- substitutional Ni on the Ir site at the Σ3 (111)[1-10] symmetric tilt grain boundary of CsCl-type IrAl, areal solute density 1/0.62 nm⁻²: RPBE (remark: not checked against measurements) segregation energy at the most stable site, relative to a substitutional site in bulk IrAl (negative = favorable segregation) -0.25 eV